formula; method; remark; result
P4/nmm BiOCl (001)/Amm2 SrNb6O16 (010); r2SCAN+rVV10 with HSE06 band edges; -; "valence band lineup (BiOCl measured from SrNb6O16) -0.782 eV; conduction band lineup (BiOCl measured from SrNb6O16) -0.561 eV"
P-4m2 HgCdTe2(001) [zincblende (100)] on Fm-3m LiH(100); r2SCAN+rVV10 with HSE06 band edges; -; "valence band lineup (HgCdTe2 measured from LiH) 1.20 eV; conduction band lineup (HgCdTe2 measured from LiH) -2.33 eV"
Pm-3m RbAu (110)/I23 Bi12GeO20 (110); r2SCAN+rVV10 with HSE06 band edges; -; "valence band lineup (RbAu measured from Bi12GeO20) 1.95 eV; conduction band lineup (RbAu measured from Bi12GeO20) -1.24 eV"
I-43d Sc4C3 (100)/P2_1 HfZrO4 (001) [ferroelectric hafnia (100)]; r2SCAN+rVV10 with HSE06 band edges; -; "valence band lineup (Sc4C3 measured from HfZrO4) 4.07 eV; conduction band lineup (Sc4C3 measured from HfZrO4) -0.676 eV"
P63/mmc MoSe2(0001) on F-43m CdS(110); r2SCAN+rVV10 with HSE06 band edges; -; "valence band lineup (MoSe2 measured from CdS) 1.02 eV; conduction band lineup (MoSe2 measured from CdS) 0.308 eV"
Fm-3m BaTe(100) on Fm-3m ZrO2(110); r2SCAN+rVV10 with HSE06 band edges; -; "valence band lineup (BaTe measured from ZrO2) 2.55 eV; conduction band lineup (BaTe measured from ZrO2) -0.399 eV"
P-4m2 Ga2AsP (112) [zincblende (110)]/Pnma YF3 (010); r2SCAN+rVV10 with HSE06 band edges; -; "valence band lineup (Ga2AsP measured from YF3) 5.72 eV; conduction band lineup (Ga2AsP measured from YF3) -2.84 eV"
P4/mmm K2PtCl4 (001)/Fm-3m KI (100); r2SCAN+rVV10 with HSE06 band edges; -; "valence band lineup (K2PtCl4 measured from KI) -0.820 eV; conduction band lineup (K2PtCl4 measured from KI) -2.46 eV"
P6_3/mmc BaNiO3 (10-10)/P6_3mc MgTe (10-10); r2SCAN+rVV10 with HSE06 band edges; -; "valence band lineup (BaNiO3 measured from MgTe) -2.34 eV; conduction band lineup (BaNiO3 measured from MgTe) -2.26 eV"
F-43m InAs (100)/P4/nmm Bi2OS2 (001); r2SCAN+rVV10 with HSE06 band edges; -; "valence band lineup (InAs measured from Bi2OS2) 0.947 eV; conduction band lineup (InAs measured from Bi2OS2) 0.298 eV"
P4/nmm LaOBr (001)/Fm-3m MgO (100); r2SCAN+rVV10 with HSE06 band edges; -; "valence band lineup (LaOBr measured from MgO) -1.59 eV; conduction band lineup (LaOBr measured from MgO) -3.26 eV"
R-3c AlF3 (11-20)/I-42d CdSnAs2 (110); r2SCAN+rVV10 with HSE06 band edges; -; "valence band lineup (AlF3 measured from CdSnAs2) -6.85 eV; conduction band lineup (AlF3 measured from CdSnAs2) 3.70 eV"
Pnna BiNbO4 (010)/P4_2/mnm SnO2 (101); r2SCAN+rVV10 with HSE06 band edges; -; "valence band lineup (BiNbO4 measured from SnO2) 0.287 eV; conduction band lineup (BiNbO4 measured from SnO2) 1.57 eV"
P-3m1 Ag2BaS2 (0001)/F-43m SiGe (110); r2SCAN+rVV10 with HSE06 band edges; -; "valence band lineup (Ag2BaS2 measured from SiGe) -0.777 eV; conduction band lineup (Ag2BaS2 measured from SiGe) 0.201 eV"
P-31m InSiTe3 (0001)/P-3m1 CaZn2P2 (0001); r2SCAN+rVV10 with HSE06 band edges; -; "valence band lineup (InSiTe3 measured from CaZn2P2) -0.677 eV; conduction band lineup (InSiTe3 measured from CaZn2P2) -1.30 eV"
Pnnm InS (101)/P-3m1 PtS2 (0001); r2SCAN+rVV10 with HSE06 band edges; -; "valence band lineup (InS measured from PtS2) 0.0755 eV; conduction band lineup (InS measured from PtS2) 0.763 eV"
F-43m AlP(100) on I-4 Cu2ZnSnS4(100); r2SCAN+rVV10 with HSE06 band edges; -; "valence band lineup (AlP measured from Cu2ZnSnS4) -0.672 eV; conduction band lineup (AlP measured from Cu2ZnSnS4) 0.264 eV"
P-3m1 Pr2O2S (0001)/Fm-3m MgO (100); r2SCAN+rVV10 with HSE06 band edges; 4f levels left out; "valence band lineup (Pr2O2S measured from MgO) 0.882 eV; conduction band lineup (Pr2O2S measured from MgO) -1.93 eV"
P-3m1 La2O2S(01-11) on I-42d CuGaS2(101); r2SCAN+rVV10 with HSE06 band edges; -; "valence band lineup (La2O2S measured from CuGaS2) -1.01 eV; conduction band lineup (La2O2S measured from CuGaS2) 0.886 eV"
R-3c Cr2O3(0001) on P63/mmc BN(0001); r2SCAN+rVV10 with HSE06 band edges; -; "valence band lineup (Cr2O3 measured from BN) 0.846 eV; conduction band lineup (Cr2O3 measured from BN) -0.126 eV"
Cmcm Sr2Ta2O7 (010)/Fm-3m Rb2PbCl6 (110); r2SCAN+rVV10 with HSE06 band edges; -; "valence band lineup (Sr2Ta2O7 measured from Rb2PbCl6) 1.11 eV; conduction band lineup (Sr2Ta2O7 measured from Rb2PbCl6) 3.19 eV"
F-43m InSb (110)/Pnma SnSe (100), fit 2; r2SCAN+rVV10 with HSE06 band edges; -; valence band lineup (InSb measured from SnSe) -0.0633 eV
P4mm BaTiO3 (100)/Fm-3m Ba2MgWO6 (100); r2SCAN+rVV10 with HSE06 band edges; -; "valence band lineup (BaTiO3 measured from Ba2MgWO6) 0.638 eV; conduction band lineup (BaTiO3 measured from Ba2MgWO6) -0.367 eV"
F-43m CdTe (110)/Cmcm YBO3 (100); r2SCAN+rVV10 with HSE06 band edges; -; "valence band lineup (CdTe measured from YBO3) 2.98 eV; conduction band lineup (CdTe measured from YBO3) -2.85 eV"